* clean Si(001) 2×1, reaction Si3H8(g) → Si2H5* + SiH3* (dissociative adsorption; the two halves go to facing atoms of two dimer rows) at whichever two nearby dimer atoms give the lowest path (bare Si and bare Si), 2.36 nm² simulation cell: HSE06-D3(BJ)//r2SCAN+rVV10 (remark: r2SCAN+rVV10 missed its lab check on barriers; a lower path may exist; a state with two lone dangling bonds may have a lower, spin-polarized form; its electronic state is in doubt) activation barrier (from the adsorbed state) 1.30 eV, transition-state energy (relative to the separated reactants) 0.25 eV, reverse barrier 2.88 eV, overall barrier (largest rise from any state to a later one) 1.30 eV